Simulation summary

crystal & symmetry & functional & remark & energy per atom referenced to the Cmcm structure [meV/atom] \\
\hline
strontium zirconium trioxide (SrZrO$_3$) & Imma & LAK & doubtful: it includes the strain energy of another functional's geometry & -1.92 \\